First-principles data

HSE06-D3(BJ)//r2SCAN+rVV10 gives the etch step (*Ge)(*GeH)2Ge(CH3) + H2O(g) → (*Ge)(*GeH)Ge(CH3)(OH) + *GeH2 (H2O breaking the Ge-Ge chain bond) on Ge(110), with one H on each top Ge atom (1.36 nm² cell) (remark: r2SCAN+rVV10 missed its lab check on barriers; a higher saddle may lie on the way; the saddle covers only part of the step) an energy barrier from the adsorbed reactants to the transition state of 2.50 eV, a relative TS energy (separated reactants = 0) of 2.32 eV and an E_a,rev of 0.78 eV.